1. BaPbO3 in Imma: derived from r2SCAN and from AFQMC on cohesion (with the RPA's size correction) volumetric cohesive energy from auxiliary-field quantum Monte Carlo 0.298 eV/Å³
2. ZnBe3Se4 in P-43m: derived from r2SCAN and from AFQMC on cohesion (with the RPA's size correction) volumetric cohesive energy from auxiliary-field quantum Monte Carlo 0.202 eV/Å³
3. LiN₂P in P4₁2₁2: derived from r2SCAN and from AFQMC on cohesion (with the RPA's size correction) volumetric cohesive energy from auxiliary-field quantum Monte Carlo 0.493 eV/Å³
4. LiCuP2N4 in I-4: derived from r2SCAN and from AFQMC on cohesion (with the RPA's size correction) volumetric cohesive energy from auxiliary-field quantum Monte Carlo 0.486 eV/Å³
5. AlGaO₃ in R32: derived from r2SCAN and from AFQMC on cohesion (with the RPA's size correction) volumetric cohesive energy from auxiliary-field quantum Monte Carlo 0.627 eV/Å³
6. CuAl2PN4 in Pc: derived from r2SCAN and from AFQMC on cohesion (with the RPA's size correction) volumetric cohesive energy from auxiliary-field quantum Monte Carlo 0.518 eV/Å³
7. beta-MoSi₂ in P6₂22: derived from r2SCAN and from AFQMC on cohesion (with the RPA's size correction) volumetric cohesive energy from auxiliary-field quantum Monte Carlo 0.446 eV/Å³
8. Be₂CN₂O in Pmc2₁: derived from r2SCAN and from AFQMC on cohesion (with the RPA's size correction) volumetric cohesive energy from auxiliary-field quantum Monte Carlo 0.814 eV/Å³
9. B₂BeC₂ in Pmc2₁: derived from r2SCAN and from AFQMC on cohesion (with the RPA's size correction) volumetric cohesive energy from auxiliary-field quantum Monte Carlo 0.789 eV/Å³
10. bromellite (BeO): derived from r2SCAN and from AFQMC on cohesion (with the RPA's size correction) volumetric cohesive energy from auxiliary-field quantum Monte Carlo 0.903 eV/Å³
11. C₃Li₄ in C2/m: derived from r2SCAN and from AFQMC on cohesion (with the RPA's size correction) volumetric cohesive energy from auxiliary-field quantum Monte Carlo 0.436 eV/Å³